At the r2SCAN+rVV10 level, the reaction Si-H + HCl → Si-Cl + H2 of one molecule with one Si-H bond in a-SiCN:H (21 at.% H, Si₄₆N₃₂C₂₆H₂₈) (at one 1.5 Å bond picked as typical, with the attacked Si bonded to H at 1.50, C at 1.78, C at 1.82 and C at 1.97 Å, and the leaving H to 1 Si) (remark: this method missed its lab check on reaction energies; the glass is a bond-switching model; this glass's gap and easiest reactions may be those of defects) shows a Gibbs free energy of reaction at 25 °C with the byproduct released to the gas phase and each gas at 1 bar of -0.98 eV, a Gibbs free energy of reaction at 400 °C with the byproduct released to the gas phase and each gas at 1 bar of -0.88 eV and a Gibbs free energy of reaction at 900 °C with the byproduct released to the gas phase and each gas at 1 bar of -0.78 eV.
At the r²SCAN level, an O atom (bonded to 1 Ga and 2 Zn; 2.58 Å from the defect) at interstitial H (charge -1; as H on metal; nearest metals Zn at 1.6 Å, Zn at 1.7 Å, Zn at 2.3 Å, Zn at 2.5 Å and Ga at 2.9 Å) in a-Ga-Zn-O (cation ratio Ga:Zn = 1:2) (remark: not checked against measurements; a learned potential made the glass; usually not the lowest form at this charge; without the cell's charged background, about 0.2 eV higher per unit of positive charge; with the core hole its sign may differ) shows an initial-state chemical shift of the O 1s binding energy from its mean in the defect-free film of -0.78 eV and an initial-state O 1s core-level binding energy shift relative to the same atom in the defect-free structure of -0.13 eV.
At the binary-encounter-Bethe (BEB) theory on G0W0 levels//ωB97X-D3(BJ) level, gaseous InClBr (name: bromochloroindium) (remark: this method missed its lab check) shows a peak value of the total electron ionisation cross-section Q_ion of 12.1 Å².
At the RPBE on r2SCAN geometries level, Bi_i in amorphous TaB₂ (relaxed from the largest voids, mean over sites) (remark: the same calculation in r2SCAN missed its lab check; a learned potential made the glass; other atoms move most in some hops; single hops understate the barrier to diffusion) shows a min Em (single hop) of 3.81 eV and a saddle-point solution energy of the lowest-barrier hop vs. bulk Bi of 8.71 eV.
At the HSE06 level, substitutional Y on the Al site adjacent to substitutional Mg on the Al site (Y_Al–Mg_Al) in alpha-aluminium oxide (in its lowest form at each charge) (remark: not checked against measurements) shows a relaxation volume ΔV_rel of the -1 charge state, Fermi energy at the valence band edge of 18.2 Å3, a relaxation volume of the defect with charge -1, electron chemical potential at the CBM of 10.0 Å3, a strain derivative of the defect formation energy, dE_f/dε, for biaxial tension in the (001) plane, q = -1, EF at the VBM of -617 meV/%, a strain derivative of the defect formation energy for uniaxial stress along [100] (tensile strain positive), charge state -1, EF at the VBM, minimum over defect orientations of -232 meV/% and an upper limit over orientations of the formation energy vs. tensile strain slope, uniaxial stress along [100], charge -1, Fermi energy at the valence band edge of -202 meV/%.
According to r2SCAN+rVV10, a short-circuited TaN(111)/Hf₀.₅Zr₀.₅O₂(001)/TaN(111) capacitor with a polar Pca2_1 film and Ta-terminated electrodes (8 cation planes thick, ordered alloy, rock-salt TaN strained to fit the film, abrupt single-domain model, polarization counted from cubic fluorite, with 1/2 O added for each outermost cation at its top interface, polarized toward the top interface) (remark: not checked against measurements; an electrode reconstructed; an electrode reconstructed in the reference capacitor; includes any change in the interface's reconstruction) has a formation energy of the O-rich interface from the stoichiometric one, referenced to O₂ at 0 K without correction of -4.90 eV per O added.
According to DD-r2SCAN, substitutional P on the O site (P_O) in monoclinic gallia (on the O site with 4 Ga neighbours at a mean 2.01 Å, net spin 1 μB at charge +4 and 0 μB at charge +3) (remark: it has rearranged away from the named sites; one charge is never the lowest (negative U); the same atoms are lower as another defect; an unsure charge correction) has an offset ΔQ of the potential energy curve minima for charge states +4 and +3 of 7.10 amu^½ Å and a largest single-atom relaxation between charge states +4 and +3 of 0.77 Å.
According to r2SCAN on HSE06 geometries, substitutional Ta on the Hf site adjacent to substitutional Sr on the Hf site (Ta_Hf–Sr_Hf) in baddeleyite-type hafnium dioxide (charge -2, spin 1/2, about C1 symmetry, nucleus: Hf with 7 O at 2.05 to 2.23 Å, 3.4 Å from the atom with the most spin) has a net spin within the atom's Voronoi cell of 0.010 electrons.
According to G0W0@ωB97X-D3(BJ)//ωB97X-D3(BJ), gaseous Zn(acac)2 (name: bis(acetylacetonato)zinc) (remark: not checked against measurements) has an electron binding energy of occupied level 2, numbered downward from the highest with degenerate levels taken together of 9.7 eV, an electron binding energy of occupied level 3, numbered downward from the highest with degenerate levels taken together of 11.0 eV, an electron binding energy of occupied level 4, numbered downward from the highest with degenerate levels taken together of 11.3 eV, an electron binding energy of occupied level 5, numbered downward from the highest with degenerate levels taken together of 12.2 eV, an electron binding energy of occupied level 6, numbered downward from the highest with degenerate levels taken together of 12.3 eV and an electron binding energy of occupied level 7, numbered downward from the highest with degenerate levels taken together of 12.9 eV.
At the r2SCAN on HSE06 geometries level, substitutional Co on the Ga site (Co_Ga) in GaN (gallium(III) nitride) (charge +1, spin 5/2, about C3v symmetry, nucleus: Ga with 4 N at 1.93 to 1.98 Å, 3.2 Å from the atom with the most spin, mean of 6 alike) (remark: the isotropic part lacks core polarization; in a test radical the isotropic part was over 25% off the all-electron value) shows a ⁶⁹Ga isotropic hyperfine coupling of -3.15 MHz and an axial hyperfine coupling constant b of ⁶⁹Ga (with A∥ = a + 2b) of 1.60 MHz.
According to ωB97M-V/SMD//B3LYP-D4 with no outer waters, Cu(C₁₀H₁₃N₂O₈)⁻ (aq) (distorted octahedral, doublet, ligand bound by 2 amine N and 4 carboxyl O, protonated at carboxyl O; ligand, in any protonation state: ethylenediaminetetraacetate) has a HOMO level of -9.194 eV, an E(LUMO) (may correspond to a diffuse state) of -0.146 eV, a solvation energy from a continuum solvent model of -388.1 kJ mol⁻¹ and a dipole moment μ about the centre of mass of 25.32 D.
At the HSE06-D3(BJ)//r2SCAN+rVV10 level, the reaction La(OiPr)2* + Cl* + iPrOH(g) → La(OiPr)3* + HCl(g) at a top La atom (originally bonded to 8 Cl) on LaCl₃(101̄0) (1.96 nm² cell) (remark: not checked against measurements) shows a ligand uptake energy (negative = exothermic) of 0.73 eV.
According to r²SCAN, interstitial Pt (Ptᵢ) in Mo₃Si (trimolybdenum silicide) (Pm3̄n, cubic) (remark: not checked against measurements; a lower, disordered structure isn't counted) has an E_sol(Pt) vs. bulk Pt of 5.81 eV.
At the LAK on r2SCAN geometries level, an In atom (bonded to 6 O; 3.97 Å from the defect) at an O vacancy (charge 0; the missing O was bonded to 1 In and 3 Zn; nearest metals In at 1.5 Å, Zn at 1.9 Å, Zn at 2.2 Å, Zn at 2.9 Å and Zn at 3.3 Å) in amorphous In-Zn oxide (In:Zn = 1:1) (remark: such values missed their lab check, which had only other elements; a learned potential made the glass) shows a ¹¹⁵In C_Q of -27 MHz.
According to r2SCAN+rVV10, the reaction As-As + HF → As-F + H-As of one molecule with one As-As bond in a-As₂Se₃ (at one 2.55 Å bond picked for a low transition state, with the attacked As bonded to 2 Se and 1 As, and the leaving As to 2 Se and 1 As at angles of 101° and 103° to the bond, with the molecule beside it, before it reacts) (remark: a learned potential made the glass) has a separation between the attacked As and the departing As of 2.56 Å, a d(As–F) between the attacked atom and the F from the molecule of 3.41 Å, a separation of the migrating hydrogen from the molecule-derived fluorine of 0.96 Å and an interatomic distance between the departing As and the migrating H of 3.82 Å.
According to r2SCAN ΔSCF, an O atom (neighbours Ga at 1.91 Å (which has 4 O), Zn at 2.06 Å (3 O), Ga at 2.08 Å (5 O), In at 2.16 Å (5 O); 2.48 Å from the defect) at interstitial H (charge -1; as H on metal; nearest metals Zn at 1.6 Å, Ga at 1.8 Å, Ga at 2.4 Å, Ga at 2.8 Å and Ga at 2.9 Å) in In-Ga-Zn oxide (amorphous, 1:4:1 metal atomic ratio) (remark: not checked against measurements; a learned potential made the glass; usually not the lowest form at this charge; includes a lasting rearrangement of the glass; without the cell's charged background, about 0.2 eV higher per unit of positive charge) has an EB(O 1s) − ⟨EB(O 1s, defect-free film)⟩ of -0.03 eV.
According to HSE06, N on Ge's site with added H near the interface of pseudomorphic Si0.5Ge0.5 on Si(001) (3.1 Å into the Si0.5Ge0.5 from interface 1) (remark: one site in one model; the passivant doesn't stay bonded at the defect; this method missed its lab check) has a thermodynamic charge transition level ε(0/-1) referenced to the Si₀.₅Ge₀.₅ valence band maximum of 0.51 eV.
At the r²SCAN level, Rhᵢ migration in NiSi (nickel monosilicide) (Pnma, orthorhombic) (axes b < a < c) (remark: not checked against measurements) shows an energy barrier for migration parallel to [010] of 2.84 eV, an Em in the (001) plane of 3.28 eV, an upper limit on the migration energy for diffusion in all three dimensions of 3.34 eV, a dissolution energy of Rh at the rate-limiting saddle point (reference: bulk rhodium) of 2.91 eV, a ΔE (true interstitial − most stable form, on a host atom's site) of 1.76 eV and a migration barrier for purely interstitial diffusion, without occupying a host lattice site of 1.51 eV.
At the r²SCAN level, interstitial Na at the perfect screw dislocation in CdTe (F-43m) (Burgers vector 1/2⟨110⟩, line along ⟨110⟩, core structure: shuffle set, in the middle of a six-membered ring, one defect per 18.5 Å of line) shows a dNN(Na), bulk, q = +1 of 3.07 Å and a q_Löwdin(Na), bulk, defect charge +1 of 0.57 e.
According to HSE06 band edges on the r2SCAN+rVV10 line-up, a wurtzite-phase Zn₀.₆₇Mg₀.₃₃O (0001) layer between two grounded N-terminated ZrN (111) contacts (8 cation planes thick, ordered alloy with zigzag chains of the rarer cation, rock-salt ZrN strained to fit the film, abrupt single-domain model) (remark: this method missed its lab check; an electrode reconstructed; a band edge is near the Fermi level in r2SCAN+rVV10, so carriers may spill into the film) has an electron Schottky barrier height with polarization pointing away from the interface of 1.25 eV, a Φn (P pointing toward the interface) of 0.62 eV, a hole Schottky barrier height with polarization pointing away from the interface of 2.22 eV and a hole SBH at the interface on the head side of the polarization vector of 2.85 eV.
According to RPBE//rev-vdW-DF2, adsorbed N atom on NH-precovered Mo(321), NH precoverage 14.4 × 10¹⁴ cm⁻² (1.11 nm² cell) (remark: the same calculation in rev-vdW-DF2 missed its lab check on clean surfaces; the layer rearranges into a higher form than its reference, and a lower one may exist; the search may have missed a lower arrangement of the layer) has a ΔEf [NH₃(g)/H₂(g) reference] of 0.12 eV and a ΔΔE_ads vs. clean surface (positive = weaker binding) of 0.62 eV.
At the LDA level, Ba-substituted polar orthorhombic Hf₀.₇₅Zr₀.₂₅O₂ with Ba on 6.25% of cation sites and 3.12% of the O sites vacant to compensate it (stress-free, one quasi-random Hf23Zr7Ba2O62 cell) (remark: not checked against measurements) shows a cell length a of 5.234 Å, a unit-cell dimension along the b axis of 4.981 Å and a unit-cell parameter c of 5.061 Å.
According to DD-PBE0 on HSE06 geometries, substitutional S on the O site (S_O) in HfZrO₄ (hafnium zirconate) (Pc, monoclinic) (polar orthorhombic phase, Hf and Zr in alternate (001) planes, charge +3, spin 1/2, on the O site with 2 Hf and 1 Zr at a mean 2.11 Å, about C1 symmetry, nucleus: Hf with 6 O at 1.97 to 2.31 Å and 1 S at 2.51 Å, 2.51 Å from the atom with the most spin) (remark: this charge is never the stable one; the isotropic part lacks core polarization) has an A_iso(¹⁷⁷Hf) of 89.7 MHz and an axial part (A∥ − A_iso)/2 of the ¹⁷⁷Hf hyperfine tensor of 13.9 MHz.
According to r²SCAN, an O atom (bonded to 3 In and 1 Zn; 3.37 Å from the defect) at interstitial H (charge -1; as H on metal; nearest metals Zn at 1.7 Å, Ga at 1.8 Å, In at 2.6 Å, Ga at 3.0 Å and Zn at 3.0 Å) in In-Ga-Zn oxide (amorphous, 2:1:3 metal atomic ratio) (remark: not checked against measurements; a learned potential made the glass; usually not the lowest form at this charge; without the cell's charged background, about 0.2 eV higher per unit of positive charge; with the core hole its sign may differ) has an initial-state chemical shift of the O 1s binding energy from its mean in the defect-free film of -0.29 eV and an initial-state O 1s core-level binding energy shift relative to the same atom in the defect-free structure of 0.02 eV.
At the PBEsol (partly with r2SCAN force constants) + T-matrix and Boltzmann transport level, interstitial Si (Siᵢ) in AlSb (aluminium antimonide) (charge +2, no free-carrier scattering, 1e20 defects/cm³, 300 K, relaxation-time approximation) (remark: the same calculation in r2SCAN missed its lab check on dopants that give free carriers; the defect's scattering is probably a little low) shows a frequency below which phonons contribute 50% of κL of 1.0 THz and a cutoff phonon mean free path for 50% accumulation of κ_lat of 780 nm.
According to ωB97M-V/C-PCM//B3LYP-D4, hydrolysis of the In–P bond in the InP cluster model In(OH)₂(H₂O)-PH₂ by H2O in aqueous solution (no further explicit waters, etchant at 1 mol/L, hydrolysis) (remark: this method missed its lab check; includes the metal's uptake of water; the metal may hold too few waters) has a ΔG_TS1 relative to infinitely separated reactants (transfer of 2 H), 25 °C of 104.9 kJ mol⁻¹, a G_rel of the intermediate (bond retained, no new ligand but H₂O on the metal, T = 25 °C, isolated reactants as zero) of 37.6 kJ mol⁻¹ and a ΔG(isolated reactants → transition state 2) for cleavage of the In–P bond at 25 °C of 51.5 kJ mol⁻¹.
At the r²SCAN level, an O atom (bonded to 1 In and 2 Ga; 3.42 Å from the defect) at an O vacancy (charge +2; the missing O was bonded to 1 In, 1 Ga and 2 Zn; nearest metals Zn at 1.9 Å, Ga at 2.2 Å, In at 2.6 Å, Zn at 2.7 Å and Zn at 3.0 Å) in InGaZnO₄ in a low-density amorphous state at 4.75 g/cm³ (remark: such values missed their lab check; a learned potential made the glass; includes a lasting rearrangement of the glass) shows a ¹⁷O quadrupole coupling C_Q (eQV_zz/h) of 5.93 MHz and a η (EFG) of 0.12.
At the rev-vdW-DF2 level, an interstitial H atom beneath the Cu(100) surface (the most weakly bound atom of an adsorbed layer of 15.4 H atoms/nm² (9 per cell), with the others left on the surface, most stable site up to 2.15 Å deep) (remark: a host atom moved far off its site; metastable, as a structure with another adatom moved lies lower) shows a largest H-induced displacement of a host atom (all H atoms in the cell combined) of 1.37 Å and an elastic energy stored in the cell's host lattice by all its hydrogen atoms of 0.80 eV.
According to HSE06 on r2SCAN+rVV10 geometries, polar o-phase (Pca21) ZrO₂ containing uncompensated O vacancies at a site concentration of 3.12% ((111) film at 0% biaxial strain, Zr32O62 cell, uniform polarization reversal through the tetragonal structure) has a calculated band gap Eg (at the transition state) of 1.99 eV.
According to r²SCAN, a Ga atom (bonded to 4 O; 3.66 Å from the defect) at an O vacancy holding one H (charge -1; as H on metal; the missing O was bonded to 2 In and 2 Ga; nearest metals Ga at 1.6 Å, In at 2.1 Å, Ga at 2.2 Å, In at 2.8 Å and Zn at 3.4 Å) in In-Ga-Zn oxide (amorphous, 3:2:1 metal atomic ratio) (remark: not checked against measurements; a learned potential made the glass; it may ionize in a larger cell; metals trap two of the electrons, and in HSE06 such forms are almost never as stable as charge +1; without the cell's charged background, about 0.2 eV higher per unit of positive charge; with the core hole its sign may differ) has an initial-state chemical shift of the Ga 1s binding energy from its mean in the defect-free film of -0.01 eV and an initial-state Ga 1s core-level binding energy shift relative to the same atom in the defect-free structure of 0.07 eV.
According to RPBE-D3//r2SCAN+rVV10, EtSH adsorbed on β-Si3N4(10-10) with 4.5 NH2 and 4.5 NH per nm² (coverage 0.76 per nm², intact) (remark: not checked against measurements) has an adsorption energy (negative if bound) of -0.62 eV.
According to PBEsol on r2SCAN geometries, Os diffusion via vacancies in MoP (molybdenum monophosphide) (P6̄m2, hexagonal) (on Mo's site, paired with a vacancy of Mo) (remark: the same calculation in r2SCAN missed its lab check; a structure wasn't relaxed in its final electronic state) has an extrinsic diffusion activation energy (fixed vacancy concentration) of 3.91 eV.